Computed values

Task: estimate the rev-vdW-DF2 result for the band of the Si-Cl stretch of Cl bonded to Si (2 modes per cell) at the reacting site after the step SiH2Cl2(g) → SiH2Cl* + Cl* (at an adatom and the nearest rest atom (bare Si and bare Si)) on clean Si(111)-2×2 with adatoms (1.5 nm² cell) (remark: not checked against measurements; the product may have lower forms).
Answer: absolute IR intensity A per cell (E-field perpendicular to the surface) 70 km/mol

Task: estimate the GGA-PBEsol result for the band of the antisymmetric C-H stretch of CH3 bonded to N (the lower in wavenumber of 2 such; 4 modes per cell) at the reacting site before the step O-H* + O-Hf(C5H5)(NMe2)2* → (O)2Hf(C5H5)(NMe2)* + HNMe2 (earlier: HfCp(NMe2)3 binds at O-H and loses NMe2 as HNMe2) on amorphous SiO2 with 4.1 OH per nm² (1.5 nm² cell) (remark: not checked against measurements; one small patch, and a learned potential made the glass).
Answer: absolute IR intensity A per cell (E-field perpendicular to the surface) 26 km/mol